| Crystal | Space group | Case | Theory | Remark | Result |
|---|---|---|---|---|---|
| ScTeS | Cmcm | - | PBEsol with spin–orbit coupling | - | a-axis plasma energy 2.3 eV; b-axis plasma energy 1.4 eV; Drude plasma energy ħω_p in the c direction 6.3 eV |
| CaMnSn | P4/nmm | - | r2SCAN meta-GGA | without LO-TO splitting | highest optical phonon frequency at Γ 206 cm⁻¹ |
| monoclinic Li₂MnO₃ | - | - | r²SCAN+U | - | gravimetric heat capacity at constant volume (298 K) 0.914 J/g·K |
| TeS2O8 | C2/m | - | r²SCAN+rVV10 | - | E_above_hull 100 meV per atom; cohesive energy 3.99 eV per atom; mass density 3.63 g/cm3; heat of formation with spin-orbit effects included -1.128 eV per atom |
| HfTe₅ | Cmcm | - | HSE06 with spin–orbit coupling | - | intrinsic conductivity normalised by the relaxation time τ at 300 K 0.86 ×10¹⁸ per Ω m s; intrinsic conductivity normalised by the relaxation time τ at 600 K 5.0 ×10¹⁸ per Ω m s; intrinsic conductivity normalised by the relaxation time τ at 900 K 13 ×10¹⁸ per Ω m s |
| Ca₄Mg₄Fe₃H₂₂ | P4̄3m | - | r2SCAN meta-GGA | - | max. phonon frequency 1894 cm⁻¹; mean phonon frequency 810 cm⁻¹; Debye temperature from the mean phonon frequency 1554 K; maximum phonon gap 225 cm⁻¹; vibrational zero-point energy 150.6 meV per atom; gravimetric heat capacity at constant volume (298 K) 0.851 J/g·K |
| trigonal Se | P3₁21 | n-type carriers | r²SCAN with spin–orbit coupling | The undoped crystal's own electrons and holes change the coefficient by 10 μV/K or more up to 10¹⁸ per cm³ at 900 K, and the second set's often at heavier doping and lower temperature too. Those values hang on the gap, and on giving electrons and holes the same relaxation time. r2SCAN usually makes a gap too narrow. HSE06 gives these bands a gap of 1.54 eV | Seebeck coefficient at 600 K and a carrier concentration of 1e+18 cm⁻³ -479 μV/K; Seebeck coefficient at 600 K and a carrier concentration of 1e+19 cm⁻³ -287 μV/K; Seebeck coefficient at 600 K and a carrier concentration of 1e+20 cm⁻³ -137 μV/K; Seebeck coefficient at 600 K and a carrier concentration of 1e+21 cm⁻³ -96 μV/K |
| BaB₂S₆ | Cmce | at 300 K | r2SCAN meta-GGA | - | wavenumber below which vibrational modes carry 50% of the heat current 52 cm⁻¹; wavenumber below which vibrational modes carry 90% of the heat current 224 cm⁻¹ |
| Si(CN₂)₂ | Pn3̄m | C 1s photoelectron line, reference: graphite, in space group 194 | r2SCAN meta-GGA | - | binding energy EB (E_VBM = 0) 286.45 eV; core-level shift (CLS) 2.05 eV; ΔBE (initial-state contribution) 0.12 eV; final-state contribution to the core-level shift 1.93 eV |
| ScNiP | Pnma | - | r²SCAN with spin–orbit coupling | The undoped crystal's own electrons and holes change the coefficient by 10 μV/K or more up to 10²⁰ per cm³ at 300 K, up to 10²⁰ at 600 K and up to 10²¹ at 900 K, and the second set's often at heavier doping and lower temperature too. Those values, of which some even have their sign reversed, hang on the overlap, and on giving electrons and holes the same relaxation time. r2SCAN can close a real gap. HSE06 gives these bands no gap | intrinsic Saa(300 K) -3 μV/K; intrinsic Saa(600 K) -28 μV/K; intrinsic Saa(900 K) -37 μV/K; thermopower S (undoped, b direction, 300 K) -21 μV/K; thermopower S (undoped, b direction, 600 K) -8 μV/K; thermopower S (undoped, b direction, 900 K) -10 μV/K |
| ScTiIrO₆ | P3̄1c | - | PBEsol+U | - | position of the strongest infrared absorption band 395 cm⁻¹; maximum IR mode intensity 1895 km/mol; total infrared intensity 13736 km/mol; highest polar longitudinal optical phonon frequency 727 cm⁻¹ |
| 24R-SiC | R3m | - | r2SCAN meta-GGA | - | stiffness coefficient c11 523 GPa; stiffness coefficient c12 110 GPa; stiffness coefficient c13 52.2 GPa; stiffness coefficient c33 576 GPa; stiffness coefficient c44 176 GPa; stiffness coefficient c14 -14.1 GPa |
| BiScO3 | R-3 | at 300 K | r2SCAN meta-GGA | - | lattice heat conductivity 2.5 W/mK; lattice thermal conductivity κ_pure of isotopically pure material 2.5 W/mK; κL at 100 nm grain size 2.1 W/mK; lattice thermal diffusivity (D_lat) 1.0 mm²/s; constant-volume heat capacity 2.50 MJ/(m³ K); Cv-weighted anharmonic phonon linewidth as % of frequency 6.4 |
| CuCd₂GaTe₄ | I4̄2m | - | r²SCAN+rVV10 | - | average on-site IFC (Cu) 59 N/m; average on-site IFC (Cd) 83 N/m; average on-site IFC (Ga) 117 N/m; average on-site IFC (Te) 118 N/m |
| chalcopyrite LiInTe₂ | - | - | r2SCAN meta-GGA | - | Kurtz–Perry effective second-harmonic generation coefficient dKP 38.9 pm/V; maximum SHG coefficient d for parallel pump and harmonic polarizations 53.1 pm/V; Miller δ 0.242 pm/V |
| Li2O | P42/mnm | electrons | HSE06 with spin–orbit coupling | - | peak relaxation-time-normalized power factor at 300 K 6.7 ×10¹⁰ W/(m K² s); peak relaxation-time-normalized power factor at 600 K 19 ×10¹⁰ W/(m K² s); peak relaxation-time-normalized power factor at 900 K 34 ×10¹⁰ W/(m K² s) |
| Li₂MgSiO₄ | P2₁/c | at 300 K | r2SCAN meta-GGA | - | lattice thermal conductivity along the a axis 11 W/mK; lattice thermal conductivity κl in the b direction 9.8 W/mK; κL,c 11 W/mK |
| BaGd₂Sc₂O₇ | P4₂/mnm | - | r²SCAN and HSE06 | - | static dielectric constant ε0 21.5 |
| Zn₂MnSbO₆ | P1 | - | r²SCAN+U | - | root-mean-square displacement of Zn along one axis at 0 K 0.043 Å; root-mean-square displacement of Mn along one axis at 0 K 0.038 Å; root-mean-square displacement of Sb along one axis at 0 K 0.029 Å; root-mean-square displacement of O along one axis at 0 K 0.054 Å |
| Cs₂PtH₆ | Fm3̄m | - | r2SCAN meta-GGA | - | electron Fröhlich parameter αe 5.65; Fröhlich coupling constant α for holes 10.0; average ħω_LO 20 meV |
| SrLaCoFeO₆ | Cm | - | r²SCAN+U | - | average Sr vibrational frequency ωav 145 cm⁻¹; average La vibrational frequency ωav 118 cm⁻¹; average Co vibrational frequency ωav 325 cm⁻¹; average Fe vibrational frequency ωav 268 cm⁻¹; average O vibrational frequency ωav 369 cm⁻¹ |
| double perovskite LiBa₂ReO₆ | - | - | r2SCAN meta-GGA | - | high-frequency relative permittivity 4.30; lattice contribution to the static dielectric constant 20.6; index of refraction 2.07; linear birefringence 0.000; sub-bandgap reflectance 0.122; electronic dipole polarizability 16.8 Å³ per formula unit |
| SnNb₃S₆ | P6₃/mcm | - | HSE06 with spin–orbit coupling | - | intrinsic conductivity normalised by the relaxation time τ at 300 K 120 ×10¹⁸ per Ω m s; intrinsic conductivity normalised by the relaxation time τ at 600 K 120 ×10¹⁸ per Ω m s; intrinsic conductivity normalised by the relaxation time τ at 900 K 120 ×10¹⁸ per Ω m s |
| CsCu₂ICl₂ | P2₁/m | valence-band holes | r²SCAN with spin–orbit coupling | - | peak relaxation-time-normalized power factor at 300 K 4.7 ×10¹⁰ W/(m K² s); peak relaxation-time-normalized power factor at 600 K 5.0 ×10¹⁰ W/(m K² s); peak relaxation-time-normalized power factor at 900 K 5.2 ×10¹⁰ W/(m K² s) |
| wurtzite CdTe | P63mc | electrons | r²SCAN with spin–orbit coupling | - | peak relaxation-time-normalized power factor at 300 K 1.2 ×10¹⁰ W/(m K² s); peak relaxation-time-normalized power factor at 600 K 3.2 ×10¹⁰ W/(m K² s); peak relaxation-time-normalized power factor at 900 K 5.9 ×10¹⁰ W/(m K² s) |
| BaSr11Al4O16F4 | P422 | at 300 K | r2SCAN meta-GGA | - | third-order force as a percentage of the second-order force for classical thermal displacements 15; percentage share of four-phonon interactions in the scattering of heat-conducting phonons 21; off-diagonal contribution to lattice thermal conductivity in percent 37 |
| AgCd₂GaSe₄ | Pm | - | r²SCAN with spin–orbit coupling | The undoped crystal's own electrons and holes change the coefficient by 10 μV/K or more up to 10²⁰ per cm³ at 300 K, up to 10²⁰ at 600 K and up to 10²⁰ at 900 K, and the second set's often at heavier doping and lower temperature too. Those values, of which some even have their sign reversed, hang on the gap, and on giving electrons and holes the same relaxation time. r2SCAN usually makes a gap too narrow. HSE06 gives these bands a gap of 0.02 eV | intrinsic carrier concentration at 300 K 3e+19 per cm³; intrinsic carrier concentration at 600 K 7.3e+19 per cm³; intrinsic carrier concentration at 900 K 1.2e+20 per cm³ |
| BeGeAsP | Cc | - | r2SCAN meta-GGA | - | axial strain εa (%) at a volume strain of 1% 0.34; axial strain εb (%) at a volume strain of 1% 0.34; Δc/c (%) per 1% ΔV/V 0.32 |
| CaTiF₅ | C2/c | - | r²SCAN+U and HSE06 | - | high-frequency relative permittivity 2.09; lattice contribution to the static dielectric constant 4.55; index of refraction 1.44; linear birefringence 0.025; sub-bandgap reflectance 0.033; electronic dipole polarizability 6.64 Å³ per formula unit |
| BiScF6 | R-3 | - | r2SCAN meta-GGA | - | position of the strongest infrared absorption band 382 cm⁻¹; maximum IR mode intensity 1927 km/mol; total infrared intensity 4312 km/mol; highest polar longitudinal optical phonon frequency 591 cm⁻¹ |
| BaDy₂MnO₅ | Pnma | - | r²SCAN+U | - | root-mean-square displacement of Ba along one axis at 0 K 0.038 Å; root-mean-square displacement of Dy along one axis at 0 K 0.029 Å; root-mean-square displacement of Mn along one axis at 0 K 0.040 Å; root-mean-square displacement of O along one axis at 0 K 0.059 Å |
| monoclinic RuP₄ | - | - | HSE06 hybrid DFT | - | high-frequency relative permittivity 13.6; index of refraction 3.69; linear birefringence 0.059; sub-bandgap reflectance 0.328; electronic dipole polarizability 14.9 Å³ per formula unit |